DFT (r2SCAN) run on N diffusion along the coincidence interface of Ru(0001) with N-terminated WC-type TaN(0001), periodic interface cell with 16:13 surface cells, 13.9° between the lattices, TaN strain 2.2% × 2.2% (remark: this method missed its lab check; an idealized interface; some host atoms leave their sites in the lowest form) finished: interstitial N energy relative to the most stable N site there = 0.34 eV